Computed values

1. interstitial zinc near the interface between amorphous HfO₂ and the underlying amorphous InGaZn₄O₇, 1.0 Å into the amorphous InGaZn4O7 from interface 2, bonded to 4 O at charge +2, Fermi level at the VBM of amorphous InGaZn4O7, against hcp Zn: HISS (remark: one site in one model; includes a wider rearrangement of the stack; the defect moves or rebonds away from this site; not converged with the cell's size; a hybrid's energy for a metal is a doubtful reference; not checked against measurements) formation energy (charge +2) -7.35 eV
2. NH₂NH on Ru(10-15) + 2.4 Me-amd/nm² precoverage, 1.69 nm² cell, Me-amd: N,N'-dimethylacetamidinate: rev-vdW-DF2 (remark: this method missed its lab check on clean surfaces; the clean surface was searched harder than the layer; the clean surface's cell may differ in width) change in adsorption energy from the clean surface (positive if weaker) 0.77 eV
3. amorphous indium gallium zinc oxide with an atomic ratio of In:Ga:Zn = 4:1:1, O atom (bonded to 1 In, 1 Ga and 1 Zn; 3.91 Å from the defect) at interstitial H (charge +1; as a hydroxyl; nearest metals Zn at 2.5 Å, In at 2.6 Å, In at 2.6 Å, In at 3.3 Å and Zn at 3.4 Å): LAK on r²SCAN geometries (remark: such values missed their lab check; a learned potential made the glass) quadrupole coupling C_Q of ¹⁷O 4.25 MHz
4. a-In-Zn-O (cation ratio In:Zn = 1:1), Zn atom (bonded to 4 O; 3.29 Å from the defect) at an O vacancy (charge 0; the missing O was bonded to 3 In; nearest metals In at 2.0 Å, In at 2.3 Å, In at 2.6 Å, Zn at 3.2 Å and Zn at 3.3 Å): r2SCAN meta-GGA (remark: not checked against measurements; a learned potential made the glass; it may ionize in a larger cell; with the core hole its sign may differ) initial-state Zn 1s binding-energy shift (relative to its element's mean in the defect-free film) 0.24 eV, initial-state Zn 1s binding-energy shift (relative to the same atom without the defect) 0.24 eV
5. CH₂CH(CH₂)NH_ads → CH₂CH(CH₂)N_ads + H_ads on aluminum-terminated NiAl(100): harmonic transition-state theory on r²SCAN+rVV10//rev-vdW-DF2 (remark: the same calculation in rev-vdW-DF2 missed its lab check on barriers) log10 of the forward rate constant in s⁻¹ (200 °C) -4.8, log10 of the forward rate constant in s⁻¹ (300 °C) -1.6, log10 of the forward rate constant in s⁻¹ (400 °C) 0.7, log10 of the backward rate constant in s⁻¹ (300 °C, per site at unit coverages) 0.3
6. CCCC(CF)O* → CCCC(C)O* + F* on Al/Cu-terminated θ-CuAl₂(101): harmonic transition-state theory on RPBE//rev-vdW-DF2 (remark: a lower minimum than the products' lies just after the saddle; the barrier may be far too high, as the top wasn't joined to the reactant; no saddle, as the path falls straight to the products) log10 of the backward rate constant in s⁻¹ (300 °C, per site at unit coverages) -9.6
7. A-type La₂O₃, Sr-F pair (Sr_La–F_O), charge +1, spin 1/2, on the O site with 6 La at a mean 2.73 Å, about C1 symmetry, nucleus: O with 3 La at 2.34 to 2.49 Å and 1 Sr at 2.43 Å, 3.06 Å from the atom with the most spin: r²SCAN on HSE06 geometries (remark: a lower, rearranged state exists) quadrupole coupling eQVzz/h of ¹⁷O -2.01 MHz, net spin on the atom (in its Voronoi cell) 0.083 electrons
8. an extra W atom in amorphous HfO2, charge +6, mean over cells' lowest sites: r2SCAN meta-GGA (remark: a learned potential made the glass) Bader charge of W 3.11 e, net spin moment 0.0 μB